First-principles data

- α-cristobalite SiO<sub>2</sub>(101) at a coverage of 4.9 Cl nm⁻², reaction Cl* + aniline → NHPh* + HCl, 1.63 nm² cell, gas at 10 Pa: transition-state theory on r²SCAN+rVV10 (remark: this method missed its lab check on sticking probabilities) log10 of the net rate per site in s⁻¹, ignoring competing reactions (150 °C) -10.0, log10 of the net rate per site in s⁻¹, ignoring competing reactions (250 °C) -8.3, log10 of the net rate per site in s⁻¹, ignoring competing reactions (350 °C) -7.2, log10 of the net rate per site in s⁻¹, ignoring competing reactions (450 °C) -6.3